Simulation summary

[LDA] CaRuSn (P4/nmm, #129), (100)-oriented surface, slab thickness = 6.8 Å (remark: doubtful: it includes the strain energy of another functional's geometry): surface formation energy = 1.32 J/m²
[r²SCAN] Pt3Al (Pm-3m, #221), (311)-oriented surface, slab thickness = 4.7 Å: surface formation energy = 1.95 J/m²